Computed values

Q: What does ωB97M-V//ωB97X-D3(BJ) give for the gas-phase dissociation ScH(iPr)2⁻ (rearranged) → ScH(iPr)⁻ + iPr (remark: not checked against measurements; spin-contaminated)?
A: The ΔE$_{diss}$(0 K) is 2.43 eV.

Task: estimate the HSE06 ΔSCF on r2SCAN geometries result for calcium substituting for yttrium next to an oxygen monovacancy in cubic Y$_2$O$_3$ (Ia$\bar{3}$) (charge -1, on the Y site with 6 O at 2.28 Å, atom: Y with 5 O at 2.22 to 2.37 Å, 2.3 Å from the defect) (remark: such values missed their lab check, which had only other elements).
Answer: yttrium 3d core-electron binding energy minus its value at the same site in the defect-free lattice -1.01 eV and Y 3d binding energy minus its site-averaged value in the defect-free lattice -1.04 eV